Computed values

With PBEsol, we obtain for Mn$_{3}$Pt (P6$_{3}$/mmc, No. 194) an E$_{f}$ of -0.2 eV atom⁻¹. Calculations on Ga$_{2}$N$_{5}$Sc$_{3}$ (R$\bar{3}$m, No. 166) with LDA yield an E$_{f}$ of -1.5 eV atom⁻¹. Calculations on a F$_{\mathrm{O}}$ center (next to 3 In and 1 Zn) in In$_{4}$MgO$_{8}$Zn (F$\bar{4}$3m, No. 216) (12.5% F substitution) with r2SCAN yield a lattice constant a of 9.069 Å, a doped-site bond distance d$_{avg}$, averaged over the 4 nearest neighbours of 2.336 Å and a relative change in volume per atom of 4.113 %. With WC, we obtain for a 2D form of Cl$_{6}$CoIr an electron affinity (EA) of 5.3 eV.